First-principles data

formula & space group & method & remark & result \\
\hline
Li3CaMnN3 & R-3 & r2SCAN & - & occupation n_3d per Mn atom 5.2; barycentre of the filled part of the Mn 3d band referenced to the valence band edge E_v -3.22 eV; occupation n_2p per N atom 4.6; barycentre of the filled part of the N 2p band referenced to the valence band edge E_v -2.86 eV \\
BiScCr2O6 & R3 & r2SCAN+U & - & largest magnetic moment from the spin density integrated over an atomic sphere 2.43 Bohr magnetons \\
C6H18SSi2 & C2/c & r2SCAN+SOC & - & VB spin splitting 0.00 meV; valence-band spin-splitting strength α_v 0.00 eV Å; spin splitting Δ_CB 0.00 meV; spin-splitting strength α in the conduction band 0.00 eV Å \\
V4SnC2Se & P-6m2 & r2SCAN & - & total magnetic moment per atom 0.0 μB/atom \\
Ca2MgPd3Sb4 & P-4m2 & r2SCAN & - & CIELAB lightness L* 65; a* (CIELAB colour) 0.00; b* -5; C* 5 \\
ordered Cs0.5Rb1.5HgPb & Pm & r2SCAN & - & calculated minimum direct band gap 0.47 eV; calculated E_g (with SOC) 0.41 eV \\
Y2Mn2C3 & C2/m & r2SCAN & - & plasma frequency 2.89 eV; rms Fermi velocity ⟨v_F²⟩^(1/2) 3.53 ×10⁵ m/s; ρλ 21.8 ×10⁻¹⁶ Ω m²; minimum unscreened plasma frequency 1.67 eV; largest principal plasma frequency 4.25 eV; ρ × λ (best axis) 10.6 ×10⁻¹⁶ Ω m² \\
Ca3Pt9GeB2 & P-3m1 & r2SCAN & - & real part of the dielectric function at 633 nm 0.88; imaginary part of the relative permittivity at 633 nm 27 \\
CH8BeF4LiNO & P2_1/c & r2SCAN+SOC & - & VB spin splitting 0.00 meV; valence-band spin-splitting strength α_v 0.00 eV Å; spin splitting Δ_CB 0.00 meV; spin-splitting strength α in the conduction band 0.00 eV Å \\
Fe2CoAl & Pmmm & r2SCAN & - & occupation n_3d per Fe atom 6.8; E_F-referenced center of mass of the occupied Fe 3d partial DOS -2.64 eV; occupation n_3d per Co atom 7.9; E_F-referenced center of mass of the occupied Co 3d partial DOS -2.26 eV; occupation n_3p per Al atom 2.6; E_F-referenced center of mass of the occupied Al 3p partial DOS -3.99 eV \\
BaPt2In2 & P4/nmm & r2SCAN & - & imaginary dielectric function ε_2 (interband only) at 3 eV 8.0; imaginary dielectric function ε_2 (interband only) at 5 eV 5.1 \\
Na2MnF5 & P2_1/c & r2SCAN+U & - & closest Mn–F contact distance 1.84 Å; closest Na–F contact distance 2.24 Å \\
Ba2RhBi6 & P-3m1 & r2SCAN+rVV10 & - & atomic volume 31 Å³/atom \\
WCo6Al5 & Cmmm & r2SCAN & - & modulus of rigidity 114 GPa; elastic modulus (E) 285 GPa; Poisson's ratio 0.25; volumetric mass density 7.82 g/cm^3; modulus of hydrostatic compression 190 GPa; Ranganathan–Ostoja-Starzewski anisotropy index 0.49 \\
CaMn(SeO4)2 & I-4m2 & r2SCAN+U & - & separation of the two highest valence bands in the VBM spin channel 0.00 eV \\
Li3MgNi3O8 & P1 & r2SCAN+U shifted to the HSE06 gap & - & long-wavelength refractive index 2.46; high-frequency relative permittivity 6.06; 589 nm refractive index 2.74; static electronic birefringence 0.345; birefringence at 589 nm 0.425; direct optical absorption onset E_onset at 1 μm⁻¹ 2.20 eV \\
Tl2Mg(SeO3)2 & R-3m & HSE06 & - & calculated minimum direct band gap 4.27 eV; calculated E_g (with SOC) 3.64 eV; calculated minimum direct band gap with spin-orbit coupling 3.64 eV \\
NbMoAs4 & Cm & r2SCAN & metallic, and in good metals electrons carry most of the heat & K/G 1.61; v_l 5.77 km s⁻¹; shear wave velocity 3.37 km s⁻¹; mean acoustic wave velocity 3.73 km s⁻¹; T_Debye 427 K; minimum lattice thermal conductivity κ_min 1.0 W/mK \\
MnAu4Al & C2/m & r2SCAN & - & ρλ along the worst axis 22.1 ×10⁻¹⁶ Ω m² \\
PrAuSb2 & P4/nmm & r2SCAN+rVV10 & - & electronic DOS at the Fermi energy 0.29 per eV per atom \\
Al4Pu4O11 & Pm & r2SCAN+U & - & closest Al–O contact distance 1.87 Å; closest Pu–O contact distance 2.44 Å \\
KAcSiSe4 & P2_1/m & r2SCAN+rVV10 & - & mean atoms-in-molecules (AIM) charge on K 0.84 e; mean atoms-in-molecules (AIM) charge on Ac 2.03 e; mean atoms-in-molecules (AIM) charge on Si 2.26 e; mean atoms-in-molecules (AIM) charge on Se -1.28 e \\
C11H13NO & P2_1 & r2SCAN+rVV10 & - & bulk elastic modulus 11 GPa \\
La2Rh3ZnSi4 & P-4m2 & r2SCAN & - & ⟨V_Bader⟩(La) 20.2 Å^3; ⟨V_Bader⟩(Rh) 20.7 Å^3; ⟨V_Bader⟩(Zn) 14.4 Å^3; ⟨V_Bader⟩(Si) 15.4 Å^3 \\
CaMgAl & Pmmn & r2SCAN & - & wavelength of the dip in reflectivity 440 nm; reflectivity at the dip 52 % \\
Sc2Ti4Al3N3 & C2/c & r2SCAN & - & elastic constant C11 311 GPa; elastic constant C12 68.1 GPa; elastic constant C13 62.7 GPa; elastic constant C22 309 GPa; elastic constant C23 62.2 GPa; elastic constant C33 292 GPa \\
NiMn2Cl6 & C2/m & HSE06 & - & largest sphere-integrated Mn moment magnitude 4.49 Bohr magnetons; largest sphere-integrated Ni moment magnitude 1.70 Bohr magnetons; largest sphere-integrated Cl moment magnitude 0.12 Bohr magnetons \\
YFe & R-3m & r2SCAN+rVV10 & metallic, and in good metals electrons carry most of the heat & K/G 1.61; v_l 3.53 km s⁻¹; shear wave velocity 2.06 km s⁻¹; mean acoustic wave velocity 2.28 km s⁻¹; T_Debye 239 K; minimum lattice thermal conductivity κ_min 0.53 W/mK \\
Hf3Ti2In & Cmmm & r2SCAN & - & total magnetic moment per atom 0.0 μB/atom \\
La2YGa2 & P4/mbm & r2SCAN & - & total magnetic moment per atom 0.0 μB/atom \\
Zr3Ta2Ge3 & P6_3/mcm & r2SCAN & - & electronic density of states N(E_F) with SO coupling 0.50 per eV per atom \\
BaNiCuAl5 & Imm2 & r2SCAN & - & spectral reflectance R(λ) at 450 nm 57 %; spectral reflectance R(λ) at 550 nm 56 %; spectral reflectance R(λ) at 633 nm 55 %; spectral reflectance R(λ) at 650 nm 54 % \\